Computed values

* reaction H2* + O* → OH* + H* on Ru(0001) precovered with 7.9 O per nm², 1.02 nm² cell: RPBE//rev-vdW-DF2 (remark: not checked against measurements) ΔrE for separately adsorbed species -0.17 eV
* a-Si3N4 slab terminated by NH2 (4.3 nm⁻²) and NH (4.3 nm⁻²), reaction N-H* + Ta(NMe2)5 → N-Ta(NMe2)4* + HNMe2 (Ta(NMe2)5 = pentakis(dimethylamido)tantalum), 1.16 nm² cell: r2SCAN+rVV10 (remark: not checked against measurements; its edge-sharing tetrahedra may be unusually reactive; one patch of a glass that a learned potential made; the slab has a lower form) reaction energy to the adsorbed products, relative to the separated reactants -1.17 eV, overall energy change of reaction from isolated reactants to isolated products -0.52 eV, annealed-surface reaction energy, separated reactants to separated products -0.69 eV, gaseous product desorption energy 0.65 eV
* the reaction CH2CH* → CH2C* + H* on Rh(211): optB88-vdW//rev-vdW-DF2 (remark: not checked against measurements) ΔrE for separately adsorbed species -0.27 eV
* amorphous Al2O3 with 7.2×10¹⁴ OH/cm², reaction O-H* + Hf(NEtMe)4 → O-Hf(NEtMe)3* + HNEtMe (Hf(NEtMe)4 = tetrakis(ethylmethylamido)hafnium), 2.22 nm² cell: r2SCAN+rVV10 (remark: not checked against measurements; one patch of a glass that a learned potential made; the slab has a lower form) reaction energy to the adsorbed products, relative to the separated reactants -1.98 eV, overall energy change of reaction from isolated reactants to isolated products -1.87 eV, gaseous product desorption energy 0.11 eV
* clean Mo(110) surface, reaction aniline → NHPh* + H* (by N-H scission), 1.12 nm² cell: RPBE//r2SCAN+rVV10 (remark: not checked against measurements) E(adsorbed products) − E(separated reactants), with the surface annealed -1.50 eV
* surface step Al(CH2CHCH2)(N(CH3)2)* → Al(CH2CHCH2)* + N(CH3)2* on the Al/Ir-terminated IrAl(110) surface: RPBE//rev-vdW-DF2 (remark: this method puts whole depositions too far uphill) ΔrE for separately adsorbed species 0.86 eV
* amorphous Ta2O5 with 4.7×10¹⁴ OH/cm², reaction O-[C3H9Si]* + Hf(NMe2)4 → O-Hf(NMe2)3* + [C3H9Si]NMe2 (Hf(NMe2)4 = tetrakis(dimethylamido)hafnium) at a full inhibitor layer of (dimethylamino)trimethylsilane (bound by SiMe3(NMe2) + H* → SiC3H9* + C2H7N; 3.9 per nm²), less one molecule per cell,, 1.27 nm² cell: HSE06-D3(BJ)//r2SCAN+rVV10 (remark: not checked against measurements; one patch of a glass that a learned potential made; the slab has a lower form) reaction energy to the adsorbed products, relative to the separated reactants 0.11 eV, overall energy change of reaction from isolated reactants to isolated products -0.46 eV
* clean TiN(100), reaction MoF6 → MoF5* + F* at a full inhibitor layer of bis(dimethylamino)dimethylsilane (bound by SiMe2(NMe2)2 → SiC4H12N* + C2H6N*; 1.1 per nm²), less one molecule per cell,, 1.78 nm² cell: rev-vdW-DF2//r2SCAN+rVV10 (remark: not checked against measurements) reaction energy to the adsorbed products, relative to the separated reactants -6.11 eV
* clean GaN(10-10) surface, etch step (*N)2(*NH)GaCl → the surface without it + GaCl(g) (GaCl leaving; once the site has reacted with 1 HCl), 0.99 nm² cell: HSE06-D3(BJ)//r2SCAN+rVV10 (remark: not checked against measurements) net energy change of the reaction ending in isolated products 7.21 eV, E_des of the gaseous product 3.55 eV
* CHNH2(ads) → NH2(ads) + CH(ads) on mixed-terminated (Al/Rh) RhAl(110): optB88-vdW//rev-vdW-DF2 (remark: not checked against measurements) ΔrE for separately adsorbed species 0.00 eV
* the reaction SiF3CH3* → SiF2CH3* + F* on Si-terminated tetragonal MoSi2(112): optB88-vdW//rev-vdW-DF2 (remark: not checked against measurements) ΔrE for separately adsorbed species -0.75 eV
* bare Cu(111), reaction Ru(tmm)(CO)3 → Ru(tmm)(CO)2* + CO* (Ru(tmm)(CO)3 = tricarbonyl(trimethylenemethane)ruthenium) at a full inhibitor layer of 1-hexyne (bound by BuCCH → C6H9* + ½ H2; 6.1 per nm²), less one molecule per cell,, 1.48 nm² cell: optB88-vdW//r2SCAN+rVV10 (remark: not checked against measurements; the inhibitors move aside, over an unknown barrier) reaction energy to the adsorbed products, relative to the separated reactants 0.31 eV
* clean W(110) surface, reaction PhSH → S* + C6H5* + H* (in which further bonds part too; PhSH = benzenethiol), 1.13 nm² cell: r2SCAN+rVV10 (remark: not checked against measurements; other bonds change too) reaction energy to the adsorbed products, relative to the separated reactants -6.90 eV
* Ta(110) with 3.3 Cl per nm² on its terrace, etch step *TaO + *Cl → TaOCl(g) (the Ta is an adatom, and takes Cl from the terrace), 1.23 nm² cell: rev-vdW-DF2//r2SCAN+rVV10 (remark: not checked against measurements) reaction energy with the adsorbed products as the final state 0.26 eV, ΔE_rxn with the product adsorbed in its lowest-energy form found -0.18 eV
* reaction Al(CH3CH(CH2)CH3)(N(CH3)2)* → Al(N(CH3)2)* + CH3CH(CH2)CH3* on Al-terminated Al3Ta(110): RPBE//rev-vdW-DF2 (remark: this method puts whole depositions too far uphill) ΔrE for separately adsorbed species 0.75 eV
* splitting of chemisorbed CH3CNCH3 into adsorbed CH3NCCH2 and a hydrogen adatom on Al-terminated RuAl(100): optB88-vdW//rev-vdW-DF2 (remark: not checked against measurements) ΔrE for separately adsorbed species 0.14 eV
* Al(C2H5)3Cl(ads) → Al(C2H5)2Cl(ads) + C2H5(ads) on mixed-terminated (Al/Ni) NiAl(110): rev-vdW-DF2 (remark: this method puts whole depositions too far uphill) ΔrE for separately adsorbed species -0.44 eV
* reaction Co(tmeda)Cl2* → Co(tmeda)Cl* + Cl* on Co/Si-terminated CoSi(100), tmeda: tetramethylethylenediamine: optB88-vdW//rev-vdW-DF2 (remark: this method puts whole depositions too far uphill) ΔrE for separately adsorbed species 0.26 eV
* amorphous SiO2 with 4.1 F per nm², reaction Mo(CO)6 → Mo(CO)5* + CO, 1.45 nm² cell: rev-vdW-DF2//r2SCAN+rVV10 (remark: not checked against measurements; one patch of a glass that a learned potential made; the slab has a lower form) reaction energy to the adsorbed products, relative to the separated reactants 1.02 eV, overall energy change of reaction from isolated reactants to isolated products 1.12 eV, gaseous product desorption energy 0.10 eV
* CH3NC* → CH3N* + C* on Al-terminated γ-TiAl(110): r2SCAN+rVV10//rev-vdW-DF2 (remark: not checked against measurements; the slab's lower magnetic state isn't used) ΔrE for separately adsorbed species -0.83 eV
* otherwise H-covered Si(001) with a (2×1) reconstruction, reaction Cl* + H* → HCl(g) (recombinative desorption) at the two atoms of one dimer (Ge-Cl and Ge-H), 2.36 nm² cell: r2SCAN+rVV10 (remark: not checked against measurements) net reaction energy to the desorbed, separated products 2.21 eV, ΔE(ads. products), pre-desorption reaction energy 1.88 eV, ΔE_des of the gaseous product 0.34 eV
* Cl-terminated Si(100)-(2×1), one Cl per dimer atom, etch step (*Si)SiCl3 + HCl(g) → *SiH + SiCl4(g) (HCl breaking the last Si-Si back bond; once the site has reacted with 2 HCl), 1.18 nm² cell: RPBE//r2SCAN+rVV10 (remark: not checked against measurements; includes the strain of a crowded layer; other bonds change too) ΔEr from isolated reactants to desorbed products -2.84 eV, ΔE_rxn (separated reactants → adsorbed products, before desorption) -2.54 eV, energy change on desorption of the gaseous product -0.31 eV
* elementary step AlCl2F* → AlClF* + Cl* at the Al/Co-terminated (110) surface of CoAl: RPBE//rev-vdW-DF2 (remark: this method puts whole depositions too far uphill) ΔrE for separately adsorbed species -0.15 eV
* elementary step CH3CCH2* → CH3CCH* + H* at the Ni/Si-terminated (111) surface of NiSi: rev-vdW-DF2 (remark: not checked against measurements) ΔrE for separately adsorbed species 0.16 eV
* a-InGaZnO4 surface, OH coverage 6.9 nm⁻², reaction O-H* + O-Sn(NMe2)3* → (O)2Sn(NMe2)2* + HNMe2 (later ligand exchange; following O-H* + Sn(NMe2)4 → O-Sn(NMe2)3* + HNMe2; the grafted Sn is bonded to two O of the surface), 1.16 nm² cell: r2SCAN+rVV10 (remark: not checked against measurements; one patch of a glass that a learned potential made) reaction energy to the separated products at the best site found 1.57 eV
* the reaction Co(acac)2* → Co(CH3C(O)CHC(CH2)O)(acac)* + H* on Si-terminated CoSi2(111), acac: acetylacetonate: RPBE//rev-vdW-DF2 (remark: this method puts whole depositions too far uphill) ΔrE for separately adsorbed species -0.55 eV
* vitreous AlN, reaction Al-N + H2 → Al-H + H-N of one molecule with one Al-N bond, at one 1.97 Å bond picked as typical, with the attacked Al bonded to 4 N, and the leaving N to 4 Al at angles of 89°, 107° and 112° to the bond: PBE0-D3(BJ) on r2SCAN+rVV10 geometries (remark: the same calculation in r2SCAN+rVV10 missed its lab check on reaction energies; a learned potential made the glass; other bonds change too; the search is unsure in glasses with a metal) ΔEr with respect to the isolated gas molecule and the empty glass host (exothermic if < 0) 0.69 eV
* bare bixbyite Y2O3(111) slab, etch step HBr(g) → Br (on 3 Y) + H (on 1 O) (HBr splitting its H-Br bond, starting over Y and O), 1.94 nm² cell: HSE06-D3(BJ)//r2SCAN+rVV10 (remark: not checked against measurements) reaction energy from separated reactants to product -3.76 eV
* reaction Ir(EtCp)(chd)* + O* → Ir(chd)* + cyclo[C(CH2CH3)(O)CHCHCHCH]* on Ir(111), chd: 1,3-cyclohexadiene: r2SCAN+rVV10//rev-vdW-DF2 (remark: this method puts whole depositions too far uphill) ΔrE for separately adsorbed species -2.60 eV
* surface reaction MoO2Cl2(ads) + SiH3(ads) → MoO2Cl(ads) + SiH3Cl(ads) on Si-terminated Mo5Si3(110): RPBE//rev-vdW-DF2 (remark: this method puts whole depositions too far uphill) ΔrE for separately adsorbed species -0.13 eV
* OSiO* ⟶ SiO* + O* at the Si-terminated (011) facet of PtSi (lattice constants b < a < c): rev-vdW-DF2 (remark: not checked against measurements; the surface itself rearranges) ΔrE for separately adsorbed species 1.36 eV
* splitting of chemisorbed CHOH into adsorbed HCO and a hydrogen adatom on Al-terminated Al3Ti(110): RPBE//rev-vdW-DF2 (remark: not checked against measurements) ΔrE for separately adsorbed species -0.47 eV